Calculated properties

RaCl2 in Fm-3m / r2SCAN+rVV10 / magnetization M 0.0 μ_B/atom
PdCuSn in P-62m / DFT-r2SCAN / magnetization M 0.0 μ_B/atom
Cu / DFT-PBE / magnetization M 0.0 μ_B/atom
rhombohedral Ca$_{2}$Ni$_{3}$Cu in R$\bar{3}$m / DFT-r2SCAN / magnetization M 0.0 μ_B/atom